Computed values

According to B2GP-PLYP-D3(BJ)//ωB97X-D3(BJ), gaseous Zr(NEtMe) (name: (ethylmethylamido)zirconium) (remark: not checked against measurements; a ground state's spin is unsure) has a vertical ionization energy of 5.65 eV and an adiabatic ionization energy (the cation is rearranged) of 5.55 eV.
At the PBE0-D3(BJ)//ωB97X-D3(BJ) level, gaseous Rh(Me-amd)(CO) (name: carbonyl(N,N'-dimethylacetamidinato)rhodium) (remark: not checked against measurements) shows a vertical ionization energy of 7.08 eV, an adiabatic ionization energy of 6.78 eV, a vertical electron affinity of 0.63 eV and an adiabatic electron affinity of 1.11 eV.
According to PBE0-D3(BJ)//ωB97X-D3(BJ), gaseous Pb(OH)4 (name: tetrahydroxolead) (remark: not checked against measurements) has a vertical ionization energy of 10.84 eV, an adiabatic ionization energy of 10.18 eV, a vertical electron affinity of 1.40 eV, an adiabatic electron affinity of 2.25 eV and an anion vertical detachment energy of 3.37 eV.
At the ωB97M-V//ωB97X-D3(BJ) level, gaseous BF2(OH) (name: difluoro(hydroxy)borane) (remark: not checked against measurements) shows a vertical ionization energy of 13.85 eV and an adiabatic ionization energy of 12.87 eV.
According to CCSD(T)//ωB97X-D3(BJ), gaseous Ge(O)H2 (name: dihydridooxogermanium) has a vertical ionization energy of 10.26 eV.
At the B2GP-PLYP-D3(BJ)//ωB97X-D3(BJ) level, gaseous Mg(O2CH)2 (name: bis(formato)magnesium) (remark: not checked against measurements) shows a vertical ionization energy of 11.59 eV and an adiabatic ionization energy (the cation is rearranged) of 10.54 eV.
According to r2SCAN-D4//ωB97X-D3(BJ), gaseous Ga(SMe)3 (name: tris(methanethiolato)gallium) (remark: not checked against measurements) has a vertical ionization energy of 8.31 eV, an adiabatic ionization energy of 8.35 eV, an adiabatic electron affinity of 0.89 eV and an anion vertical detachment energy of 2.06 eV.
At the r2SCAN-D4//ωB97X-D3(BJ) level, gaseous Al(SH) (name: (sulfanyl)aluminium) (remark: not checked against measurements) shows a vertical ionization energy of 8.36 eV, an adiabatic ionization energy of 8.33 eV and a vertical electron affinity of 0.41 eV.